DFT results

## otherwise bare Si(001)-2×1 surface with rebonded SB-type steps, reaction H* + H* → H2(g) (recombinative desorption) at two neighbouring rebonded atoms at a step's foot (Si-H and Si-H), 4.73 nm² supercell
r2SCAN+rVV10 results
remark: a structure isn't fully relaxed; other bonds change too; the steps were kept buckled, though a level form with spins is lower in some methods
zero-point correction to ΔE$_{rxn}$, to the separated products: -0.17 eV

## H-passivated Si$_{0.5}$Ge$_{0.5}$(001)-(2×1) strained to the Si lattice constant (−2.0%), reaction SiH2(g) + H* → SiH3* (insertion in a surface bond) at a surface Si atom, 2.36 nm² supercell
r2SCAN+rVV10 results
remark: a structure isn't fully relaxed; one random arrangement of the alloy
zero-point correction to ΔE$_{rxn}$, from the separated reactants to the product: 0.15 eV